First-principles data

MS2 gives Cs₂CaClI₃ (#71) (remark: doubtful: it includes the strain energy of another functional's geometry) a heat of formation of -2.0 eV atom⁻¹.
HSEsol gives Ta₅Fe (#123) (biaxial ε∥ = +1.2%, (100) plane) a density of states N(E) averaged over approximately EF ± 0.2 eV of 0.745 states/eV per atom, a spin polarisation near the Fermi level of 13.17 %, a largest local magnetic moment (spin contribution) of 2.392 μ_B, a strain energy per atom of 4.540 meV atom⁻¹ and an average in-plane stress (tensile positive) of 3.092 GPa.
r2SCAN meta-GGA predicts that Mg₃Cd₃Se₅Te (#156) (-2.4% [0001] uniaxial strain) has a strain energy per atom of 2.807 meV atom⁻¹ and a uniaxial tensile stress (negative in compression) of -1.272 GPa.
r²SCAN+rVV10 gives WHf₃Te₈ (#187) a density of states N(E) averaged over approximately EF ± 0.4 eV of 0.264 states/eV per atom.
r2SCAN meta-GGA predicts that HfTi₂SiO₈ (#35) (at a pressure of 4.5 GPa) has a V/N of 10 Å³/atom.
optB88-vdW predicts that RbLi5Bi2 (P3m1) has a lowest optical phonon frequency at Γ (imaginary shown as negative) of 20.84 cm-1.
DFT (PBEsol) predicts that ZrV3In2C2 (P3m1) has a heat of formation of -0.5 eV atom⁻¹.
DFT (PBEsol) predicts that CoAu₂AgIn (#156) has a density of states N(E) averaged over approximately EF ± 0.2 eV of 0.874 states/eV per atom, a spin polarisation near the Fermi level of -52.23 %, a G_Hill of 24.24 GPa, an isotropic Young's modulus in the Voigt–Reuss–Hill (VRH) scheme of 68.14 GPa, a stiffness matrix element C11 of 158.3 GPa and a stiffness matrix element C12 of 124.0 GPa.